Simulation summary

Within r2SCAN, SrCaSb2O4Cl2 [Amm2] is found to have an enthalpy of formation of -2.3 eV per atom.

SrLaAgSe₃ [Cmcm, No. 63] was studied in PBEsol, where its conduction-band effective mass equals 1.09 m₀.

Within r2SCAN, Cs₂AuAs [Cmcm, No. 63] (at 2 GPa) (remark: doubtful) is found to have a low-frequency dielectric constant of 11.

Within PBEsol0, cubic VFeSb (+1.5% uniaxial strain along [001], other dimensions held) is found to have a calculated band-gap energy of 2.0 eV.

Within PBEsol, CsRb₄Cl₅ [Immm, No. 71] is found to have a low-frequency dielectric constant of 6.

Within MACE-MPA-0 (machine-learned potential), CaIrRh [Imma, No. 74] is found to have a lowest ω_opt(Γ) (< 0 if imaginary) of 62.03 cm-1.

Within HSE06, YGe₂TaO₈ [I-4, No. 82] is found to have a calculated direct gap Eg,dir of 5.238 eV and a direction-averaged hole mass mh (harmonic mean) of 1.463 m₀.

Pd₂HfGe₂ [I4/mmm, No. 139] was studied in HSE06, where its average DOS within approximately ±0.2 eV of the Fermi level equals 0.344 states/eV per atom.

Within SevenNet-l3i5+D3(BJ) (machine-learned potential), Cs₄ZnP₂ [R-3m, No. 166] (-1.6% biaxial strain in the (0001) plane) is found to have an atomic volume of 43 Å³/atom.

Within HSE06, FeLa₂TiO₆ [P2₁/c, No. 14] is found to have a total magnetic moment per atom of 0.4 μB/atom.

SbS₂ [C2/m, No. 12] (+1% biaxial strain in the (001) plane, other dimensions held) was studied in HSE06+D3(BJ), where its calculated direct gap Eg,dir equals 1.166 eV, its strain energy equals 1.552 meV/atom and its mean biaxial stress (tension positive) equals 1.119 GPa.

Within optB86b-vdW+SOC, Mn2SnSe4 [Cmmm] is found to have a total magnetic moment per atom of 0.0 μB/atom.

Within r2SCAN, TiNb2Mn3 [P4/mmm] (+0.5% uniaxial strain along [100]) is found to have an average DOS within approximately ±0.2 eV of the Fermi level of 0.525 states/eV per atom, a spin polarization near the Fermi level of -47.59 %, a highest spin moment of any atom of 0.537 μB, a strain energy of 0.354 meV/atom and a stress along the uniaxial loading direction (positive for tension) of 1.732 GPa.

Pt₃Cu [Cmmm, No. 65] was studied in rSCAN (remark: doubtful), where its mean magnitude of the group velocity on the Fermi surface equals 4.936 10⁵ m/s.

HgGaS2 [I4/mcm] was studied in PBEsol+D3, where its calculated band-gap energy equals 0.0 eV.

TeAsCl [P63mc] (-1.2% uniaxial strain along [1-100]) was studied in r²SCAN+D3(BJ) (remark: without LO-TO splitting), where its ω_max(Γ) equals 265 cm-1.

HfTiPd₂W₂ [Imm2, No. 44] was studied in r2SCAN, where its first-shell Hf bond distance (max.) equals 3.282 Å.

W₃MoS₃Se₅ [P3m1, No. 156] (at 1.5 GPa) was studied in GFN1-xTB (tight binding), where its lowest ω_opt(Γ) (< 0 if imaginary) equals 18.00 cm-1.

AgCuSn₄ [P4/mmm, No. 123] was studied in HSE06, where its atomic volume equals 24 Å³/atom.

YAu5 [P-62m] was studied in HSE06, where its lowest ω_opt(Γ) (< 0 if imaginary) equals 42.67 cm-1.

Sr₂Cr₃As₂O₂ [I-4m2, No. 119] (-1% biaxial strain in the (001) plane) was studied in PBEsol, where its total magnetic moment per atom equals 0.4 μB/atom.

SrCa₃Pt [Pm-3m, No. 221] was studied in r²SCAN+rVV10, where its enthalpy of formation equals -0.4 eV per atom.

Within r2SCAN, SrLu₂S₂H₄ [I4/mmm, No. 139] (+0.5% uniaxial strain along [100]) (remark: without LO-TO splitting) is found to have an ω_max(Γ) of 1133 cm-1.

ZrTi₂Ru [P4/mmm, No. 123] was studied in r2SCAN, where its product of resistivity and electron mean free path in the ab plane equals 8.584 10⁻¹⁶ Ω m² and its ρ × λ parallel to the c axis equals 14.93 10⁻¹⁶ Ω m².